## reaction Rh(acac)3* → Rh(CH3C(O)CC(CH3)O)(acac)2* + H* on Al/Rh-terminated RhAl(110), acac: acetylacetonate
RPBE//rev-vdW-DF2 results
remark: the reactant is unbound in this method, so this means little
activation energy (E$_a$) relative to the adsorbed reactant state: 0.92 eV

## the reaction Al(CH3)2F* → Al(CH3)2* + F* on Rh(111)
rev-vdW-DF2 results
remark: this method missed its lab check
activation energy (E$_a$) relative to the adsorbed reactant state: 1.45 eV
E$_{TS}$ relative to the gas-phase reactant: -0.50 eV